HfNF [P-1], +2% biaxial strain in the (001) plane, other dimensions held by HSE06@PBE => calculated band gap 4.14 eV
hexagonal W2Mn3Si (tungsten manganese silicide) [P63/mmc, hexagonal] by PBEsol => magnetization M 0.64 μB/atom